Calculated properties

MgLa2MnO6 (R-3), Cu substituting for Mg, 1 in 4 / PBEsol+DMFT / largest long-lived d-shell local moment in the paramagnetic state 2.943 μB / maximum short-time (τ = 0) d-shell moment 3.145 μB
orthorhombic Co2Zn2SnGe (Amm2, orthorhombic) / PBEsol+DMFT / largest long-lived d-shell local moment in the paramagnetic state 0.144 μB / maximum short-time (τ = 0) d-shell moment 1.339 μB / mass enhancement m*/m 1.296
Mn2AlB2 MAB phase / PBEsol+DMFT / largest long-lived d-shell local moment in the paramagnetic state 0.459 μB / maximum short-time (τ = 0) d-shell moment 1.860 μB
tetragonal ZnMnAsO (P4/nmm, tetragonal), neutral arsenic antisite on the manganese site (As_Mn), supercell of 32 atoms / PBEsol+DMFT / largest long-lived d-shell local moment in the paramagnetic state 4.670 μB / maximum short-time (τ = 0) d-shell moment 4.703 μB
BaPd2Au4 (I4/mmm) / PBEsol+DMFT / largest long-lived d-shell local moment in the paramagnetic state 0.019 μB / maximum short-time (τ = 0) d-shell moment 0.605 μB
orthorhombic HfW2TiO8 (Imm2, orthorhombic) / PBEsol+DMFT / largest long-lived d-shell local moment in the paramagnetic state 0.140 μB / maximum short-time (τ = 0) d-shell moment 1.228 μB
monoclinic RhCuSe4 (P2/m, monoclinic), zinc replacing copper (Zn_Cu), substitution level 1/4 / PBEsol+DMFT / largest long-lived d-shell local moment in the paramagnetic state 0.009 μB / maximum short-time (τ = 0) d-shell moment 1.195 μB
tetragonal TbRh2Ge2 (100) surface (I4/mmm, tetragonal), 6.1 Å thick / PBEsol+DMFT / largest long-lived d-shell local moment in the paramagnetic state 0.062 μB / maximum short-time (τ = 0) d-shell moment 1.193 μB / mass enhancement m*/m 1.056
cubic Ba2MgRuO6 (Fm-3m, cubic), osmium replacing ruthenium (Os_Ru), substitution level 1/4 / PBEsol+DMFT (remark: not the ground state) / largest long-lived d-shell local moment in the paramagnetic state 1.899 μB / maximum short-time (τ = 0) d-shell moment 2.359 μB
tetragonal CaFeSn3 (100) surface (I4mm, tetragonal), 7.1 Å thick / PBEsol+DMFT (remark: doubtful: the cells may differ in a second way, such as a distortion that only some of them made, so their differences needn't come from the stated change) / largest long-lived d-shell local moment in the paramagnetic state 1.910 μB
Heusler MnCo2Si, indium replacing manganese (In_Mn), substitution level 1/8 / PBEsol+DMFT / largest long-lived d-shell local moment in the paramagnetic state 3.346 μB / maximum short-time (τ = 0) d-shell moment 3.540 μB
orthorhombic Ti5VSn2O2 (Amm2, orthorhombic) / PBEsol+DMFT / largest long-lived d-shell local moment in the paramagnetic state 0.510 μB / maximum short-time (τ = 0) d-shell moment 1.977 μB / mass enhancement m*/m 1.352